Bi₁₃O₂₀ (R3, #146); r2SCAN+rVV10; energy of formation -1.31 eV/atom
HfCuAl₂ (P4/mmm, #123); r²SCAN; energy of formation -0.39 eV/atom
Ca₂LuAsO₆ (R-3, #148); r²SCAN; energy of formation -2.84 eV/atom
SrCuAg (Imm2, #44); r²SCAN; energy of formation -0.13 eV/atom
ScMoC2 (P63/m); r²SCAN; energy of formation -0.47 eV/atom
ZrTi₂O (Cmmm, #65); r²SCAN; energy of formation -1.56 eV/atom
LiCuZn2 (P4/mmm); r²SCAN; energy of formation -0.14 eV/atom
HBrO (P2₁2₁2₁, #19); r2SCAN+rVV10; energy of formation -0.41 eV/atom
Ba₄Hg (Immm, #71); r2SCAN+rVV10; energy of formation -0.23 eV/atom
LiCaVO₄ (Cmcm, #63); r²SCAN; energy of formation -2.88 eV/atom
Na3Li4Cu18 (P4/mmm); r²SCAN; energy of formation 0.02 eV/atom
RaHf₄S₈ (R3m, #160); r²SCAN; energy of formation -1.92 eV/atom
Au4Si (I-42m); r²SCAN; energy of formation -0.02 eV/atom
MgBr₂ (P-3m1, #164); r2SCAN+rVV10; energy of formation -1.71 eV/atom; vs experiment: formation enthalpy = -524 kJ/mol (298 K)
ScZnSn (P6₃/mmc, #194); r²SCAN; energy of formation -0.51 eV/atom
LiZn₂O(BO₃) (Pc, #7); r²SCAN; energy of formation -2.05 eV/atom